Calculated properties

NbSi$_2$ (niobium disilicide) (P6$_2$22), vanadium-for-Nb substitution | DFT-r2SCAN (remark: not checked against measurements) | solution energy (against bulk V and bulk Nb) 0.51 eV
amorphous InZnO_x (In/Zn = 5/1), O atom (neighbours Zn at 1.91 Å (which has 4 O), Zn at 1.94 Å (5 O), In at 2.07 Å (5 O), In at 2.34 Å (6 O)), undefected host, quenched structure no. 5, broadening width 1 eV, energies corrected to reproduce the experimental peak in ZnO | r2SCAN with half a core hole (remark: such values missed their lab check; a learned potential made the glass) | onset of the O K-edge absorption (where the cross-section reaches 0.25 Mb) 531.70 eV | centroid of the O K-edge absorption (over 528 to 548 eV) 538.89 eV | peak energy of the O K-edge absorption (1st of 4 peaks) 535.4 eV | peak energy of the O K-edge absorption (2nd of 4 peaks) 537.8 eV | peak energy of the O K-edge absorption (3rd of 4 peaks) 541.2 eV | peak energy of the O K-edge absorption (4th of 4 peaks) 545.6 eV
In-Ga-Zn oxide (amorphous, 5:1:6 metal atomic ratio), O atom (bonded to 1 In and 3 Zn; to 1 In and 2 Zn without the defect; 3.84 Å from the defect) at interstitial H (charge +1; as a hydroxyl; nearest metals Zn at 2.4 Å, Zn at 2.4 Å, In at 2.6 Å, Ga at 2.7 Å and In at 2.9 Å) | DFT-r2SCAN (remark: not checked against measurements; a learned potential made the glass; without the cell's charged background, about 0.2 eV higher per unit of positive charge; with the core hole its sign may differ) | initial-state O 1s binding-energy shift (relative to its element's mean in the defect-free film) 0.39 eV | initial-state O 1s binding-energy shift (relative to the same atom without the defect) 0.93 eV
Cu in place of one Ru atom 2.3 Å below the Ru(10-11) surface | BEEF-vdW on rescaled rev-vdW-DF2 geometries (remark: the same calculation in rev-vdW-DF2 missed its lab check on pure metals) | substitution energy (Cu taken from solid Cu, Ru returned to solid Ru) 1.06 eV | segregation energy (from the like site 4.4 Å deep, negative if this site is favored) 0.21 eV
gaseous LuH2, name: lutetium dihydride | binary-encounter-Bethe (BEB) theory on G0W0 levels//ωB97X-D3(BJ) (remark: not checked against measurements) | electron-impact ionization rate coefficient (Maxwellian electrons, kT = 2 eV) 8.4e-16 m³/s | electron-impact ionization rate coefficient (Maxwellian electrons, kT = 3 eV) 4.1e-15 m³/s | electron-impact ionization rate coefficient (Maxwellian electrons, kT = 5 eV) 1.8e-14 m³/s | electron-impact ionization rate coefficient (Maxwellian electrons, kT = 10 eV) 6.4e-14 m³/s
amorphous In-Ga oxide (In:Ga = 1:2), Ga atom (bonded to 4 O at 1.78 to 1.87 Å), defect-free, quenched sample 8 | DFT-r2SCAN (remark: such values missed their lab check; a learned potential made the glass; the sign means little, as η is near 1) | quadrupole coupling C_Q of ⁷¹Ga -17.9 MHz | field-gradient asymmetry η 0.98
Si$_2$CN$_4$ (silicon carbodiimide nitride) (Aea2), Mg$_{C}$ center, at chemical potentials of -3.01 eV (Mg) and 0 eV (C) with respect to the elemental reference phases | r2SCAN with HSE06 band edges (remark: the host itself is unstable; the chemical potentials are unsure; not converged with the cell's size; an unsure finite-size correction; not checked against measurements) | formation energy with Fermi level at valence band top (charge +4) 0.22 eV | formation energy with Fermi level at valence band top (charge +3) 0.19 eV
metathesis reaction SiBr$_4$ + SiH$_3$N(CH$_3$)$_2$ → SiBr$_3$N(CH$_3$)$_2$ + SiH$_3$Br in the gas phase | ωB97X-D3(BJ) | reaction entropy at 298 K and 1 bar 5.0 J/(mol K)
breaking of the silicon-oxygen (Si-O) bond of Si(CF$_3$)(OH)$_2$-OSiH$_3$, a cluster model of a low-k film or a silane monolayer, by HF in water, 1 M etchant, 3 more waters treated explicitly, associative channel, distinct from the lowest-lying path found | ωB97M-V/SMD//B3LYP-D4 (remark: this method missed its lab check) | Gibbs energy barrier at 25 °C (largest rise from the reactants or any minimum reached first) 29.2 kJ/mol
a free-standing (010) film of 6 cation layers cut from antipolar orthorhombic (Pbca) Hf0.5Zr0.5O2, indexed on a 10.0 × 5.2 × 5.1 Å cell, Hf and Zr in alternate planes, with 2 HF taken up on each face per 51 Å² cell | r2SCAN+rVV10 (remark: not checked against measurements) | surface stress along the cell's 5.06 Å edge (positive if tensile) -0.10 N/m | surface stress perpendicular to the cell's 5.06 Å edge (positive if tensile) -0.40 N/m | magnitude of the shear surface stress along the cell's 5.06 Å edge 0.00 N/m
InGaZnO$_4$ quenched into the amorphous state at 3 K ps⁻¹, Ga atom (bonded to 4 O; 2.47 Å from the defect) at an O vacancy with one H 2.9 Å away (charge -1; as H on metal; the missing O was bonded to 3 In; the metals nearest to the vacant site are In at 1.9 Å, In at 1.9 Å, In at 2.0 Å, Zn at 2.9 Å and Ga at 3.5 Å) | HSE06 on r2SCAN geometries (remark: such values missed their lab check; a learned potential made the glass; metals trap two of the electrons, and in HSE06 such forms are almost never as stable as charge +1; includes a lasting rearrangement of the glass) | quadrupole coupling C_Q of ⁷¹Ga 27.8 MHz
gaseous TeCl(NMe2), name: chloro(dimethylamido)tellurium | binary-encounter-Bethe (BEB) theory on G0W0 levels//ωB97X-D3(BJ) (remark: not checked against measurements) | electron-impact ionization rate coefficient (Maxwellian electrons, kT = 2 eV) 8.6e-16 m³/s | electron-impact ionization rate coefficient (Maxwellian electrons, kT = 3 eV) 5.5e-15 m³/s | electron-impact ionization rate coefficient (Maxwellian electrons, kT = 5 eV) 3e-14 m³/s | electron-impact ionization rate coefficient (Maxwellian electrons, kT = 10 eV) 1.4e-13 m³/s
diamond cubic Si (Fd-3m), Se on Si's site next to Te on Si's site, charge +1, spin 1/2, about C3v symmetry, nucleus: Se with 3 Si at 2.41 to 2.42 Å, part of the defect, 2.41 Å from the atom with the most spin | DFT-HSE06 (remark: probably depends on the cell's size; sensitive to the k-mesh; the isotropic part lacks core polarization; in a test radical the isotropic part was over 25% off the all-electron value) | isotropic ⁷⁷Se hyperfine coupling a 877 MHz | axial ⁷⁷Se hyperfine coupling b (A∥ = a + 2b) 17.1 MHz
YAG (Y3Al5O12) (Ia-3d), As on Y's site | DFT-HSE06 (remark: the host's gap may be too narrow) | transition level above valence band (0/-2) 4.91 eV | transition level below conduction band (0/-2) 1.38 eV
gaseous SiH(OMe)3, name: trimethoxysilane | binary-encounter-Bethe (BEB) theory on G0W0 levels//ωB97X-D3(BJ) (remark: not checked against measurements) | electron energy at the peak of the ionization cross section 82 eV
Y+Mo co-substituted HfO$_2$ with the tetragonal P42/nmc structure (cation-site fractions: 6.25% Y, 3.12% Mo), relaxed lattice parameters and positions (zero stress), one Hf$_{29}$Y$_2$MoO$_{64}$ SQS, no configurational averaging | r2SCAN+rVV10 | density 10.089 g/cm³
free-standing defect-free graphene with one Cr adatom, at 2% biaxial tensile strain, relaxed adsorption geometry | r2SCAN+rVV10 (remark: the spin state depends on the k-mesh) | Hirshfeld moment of Cr 5.33 μB | net spin moment 5.99 μB
amorphous InZnO_x (In/Zn = 1/3), Zn atom (bonded to 5 O; 2.90 Å from the defect) at an O vacancy (charge +2; the missing O was bonded to 4 Zn; nearest metals Zn at 1.9 Å, Zn at 2.1 Å, Zn at 2.4 Å, Zn at 2.9 Å and Zn at 2.9 Å) | LAK on r2SCAN geometries (remark: such values missed their lab check; a learned potential made the glass) | quadrupole coupling C_Q of ⁶⁷Zn 12.8 MHz
a free-standing (001) film of 6 cation layers cut from monoclinic (P21/c) ZrO2, 2×1 cell, bare, doped with 1 Al for Zr and 1 F for O per 54 Å² cell, dopants in the outermost cation layer | LDA on r2SCAN+rVV10 geometries (remark: not checked against measurements) | solution energy (taking up corundum and HF and giving off monoclinic ZrO2 and H2O) -1.219 eV per Al | change on doping in the vacuum-level step (face near the dopants minus far face) 0.33 eV
Dy$_2$O$_3$ (dysprosium(III) oxide) (Ia$\bar{3}$), Ag$_{i}$ center | r2SCAN with HSE06 band edges (remark: a lower state may be missing; the carriers may be the host's own; a charge may not be stable; a further charge may be stable) | highest stable charge 3 e
am-Ga$_2$O$_3$, H atom (of a hydroxyl; nearest O at 1.009 and 1.62 Å; its O has Ga at 1.86 Å (which has 4 O), Ga at 1.95 Å (5 O)) at interstitial H (charge +1; as a hydroxyl; nearest metals Ga at 2.4 Å, Ga at 2.4 Å, Ga at 2.6 Å, Ga at 2.7 Å and Ga at 3.4 Å) | DFT-r2SCAN (remark: such values missed their lab check, which had only other elements; a learned potential made the glass) | quadrupole coupling C_Q of ²H 0.174 MHz | field-gradient asymmetry η 0.08
reaction MoCp2Cl2* + H* → MoCpCl2* + CpH* on Mo(110) precovered with 11.4 H per nm², 1.75 nm² surface supercell | optB88-vdW//rev-vdW-DF2 (remark: the same calculation in rev-vdW-DF2 missed its lab check on clean surfaces' barriers; the clean surface was searched harder than the layer; only an estimate, as no saddle converged; it binds differently on the clean surface; the clean surface's cell may differ in width; the clean surface's value is doubtful) | energy of the transition state less that on the clean surface, both relative to the gas 0.77 eV
β-Si$_3$N$_4$(0001) at a coverage of 6.0 F nm⁻² plus 6.0 NH nm⁻², ligand transfer F* + HBr → Br* + HF, which hands Br to a top Si atom (originally bonded to 3 N and 1 F), surface unit cell of 1.50 nm² | rev-vdW-DF2//r2SCAN+rVV10 (remark: r2SCAN+rVV10 missed its lab check on barriers) | activation barrier (from the adsorbed state) 1.99 eV | transition-state energy (relative to the separated reactants) 1.78 eV | reverse barrier (from the adsorbed products) 1.33 eV | overall barrier (largest rise from any state to a later one, desorption included) 1.99 eV
rock salt-type Zn$_{0.67}$Mg$_{0.33}$O:Ca (4.17% of cations), relaxed lattice parameters and positions (zero stress), one Zn$_{30}$Mg$_{16}$Ca$_2$O$_{48}$ SQS, no configurational averaging | HSE06 on r2SCAN+rVV10 geometries (remark: not checked against measurements) | highest filled level relative to the wurtzite phase's (aligned at the anions) 0.40 eV | lowest empty level relative to the wurtzite phase's (aligned at the anions) 0.55 eV
reaction 5 Ti(CH3)Cl3(g) + 27/2 Si2Cl6(g) + 5/2 H2(g) → Ti5Si3(s) + 24 SiCl4(g) + 5 CH4(g) | CCSD(T) with measured sublimation enthalpies and rev-vdW-DF2's formation energy of the solid | reaction enthalpy at 298 K -7.31 eV
zinc-blende CdTe (F-43m), Ti on Cd's site, net spin 1 μB at charge +1 and 2 μB at charge 0 | HSE06 + one-dimensional multiphonon theory (remark: other routes probably dominate; such values missed their lab check badly, and real capture can be far faster) | direct multiphonon capture cross-section at 450 K (hole capture at charge 0) 2.3e-23 cm² | direct multiphonon capture coefficient at 300 K (hole capture at charge 0) 4.3e-17 cm³/s | activation energy of the capture cross-section near 300 K (hole capture at charge 0) 0.14 eV
amorphous GaZnO_x (Ga/Zn = 5/1), O atom (bonded to 2 Ga and 1 Zn; 2.76 Å from the defect) at an O vacancy holding two H (charge 0; as two H on metals; the missing O was bonded to 3 Ga; nearest metals Ga at 1.7 Å, Ga at 1.9 Å, Ga at 2.0 Å, Ga at 3.2 Å and Zn at 3.2 Å) | DFT-r2SCAN (remark: not checked against measurements; a learned potential made the glass; includes a lasting rearrangement of the glass; with the core hole its sign may differ) | initial-state O 1s binding-energy shift (relative to its element's mean in the defect-free film) -0.14 eV | initial-state O 1s binding-energy shift (relative to the same atom without the defect) -0.41 eV
monoclinic hafnium dioxide, W$_{Hf}$–Sr$_{Hf}$ center, ground-state structure at each charge state q | DFT-HSE06 (remark: the supercell may bias an open shell's anisotropy; not checked against measurements) | transition level above the valence band top at a hydrostatic volume change of -1.5% (0/-1) 3.366 eV | transition level above the valence band top at a hydrostatic volume change of +1.5% (0/-1) 3.367 eV | transition level above the valence band top at +2% biaxial strain in the (001) plane (0/-1) 3.323 eV | transition level above the valence band top at -1% strain under uniaxial stress along [100] (0/-1) 3.383 eV | transition level above the valence band top at +1% strain under uniaxial stress along [100] (0/-1) 3.321 eV
α-quartz silicon(IV) oxide, Na$_{i}$–Al$_{Si}$ center, ground-state structure at each charge state q | DFT-HSE06 (remark: the supercell may bias an open shell's anisotropy; not checked against measurements) | slope of the formation energy with tensile biaxial strain in the (001) plane (charge +1, Fermi level at the valence band top) -122 meV/% | slope of the formation energy with tensile strain under uniaxial stress along [100] (charge +1, Fermi level at the valence band top, minimum over orientations) -87 meV/% | slope of the formation energy with tensile strain under uniaxial stress along [100] (charge +1, Fermi level at the valence band top, maximum over orientations) -4 meV/%
bilayer of GaSe-type Ga2SSe (Se-Ga-Ga-S from the bottom) on PtSe2 sliding from AbC AccA to AbC BaaB stacking, stacking written from the bottom layer up, anion sites capitalized, lattice mismatch fully accommodated by strain | DFT (LDA) (remark: not checked against measurements) | lattice constant 3.648 Å | change in the electrostatic potential step (vacuum above minus below) -156.2 mV | switchable 2D polarization (half the magnitude of the change in the vertical dipole per area) 0.692 pC/m | sliding barrier (out of AbC BaaB stacking) 21.55 meV per unit cell | sliding barrier per area (out of AbC BaaB stacking) 1.870 meV/Å² | sliding barrier (out of AbC AccA stacking) 17.87 meV per unit cell
initially bare tetragonal SrTiO3(001), TiO2-ended, after replacing 0.8 O per nm² by 2 Cl each, 1.21 nm² cell | r2SCAN+rVV10 | shift of the vacuum level from the unmodified surface (against the potential deep in the slab) 0.80 eV
alpha-aluminium oxide (R$\bar{3}$c), vanadium-for-Al substitution, ground-state structure at each charge state q | DFT-HSE06 (remark: the supercell may bias an open shell's anisotropy; not checked against measurements) | change in formation energy at a hydrostatic volume change of -1.5% (charge 0) 107 meV | change in formation energy at a hydrostatic volume change of +1.5% (charge 0) -103 meV | change in formation energy at -2% biaxial strain in the (001) plane (charge 0) 232 meV | change in formation energy at +2% biaxial strain in the (001) plane (charge 0) -228 meV | change in formation energy at -1% strain under uniaxial stress along [100] in the most favourable orientation (charge 0) 40 meV | change in formation energy at +1% strain under uniaxial stress along [100] in the most favourable orientation (charge 0) -41 meV